According to r2SCAN+SOC, the (100) facet of LaCuIrGe2 (I-4m2) (8.3 Å slab) has a density of states within about 0.2 eV of the Fermi level of 0.557 states/eV per atom.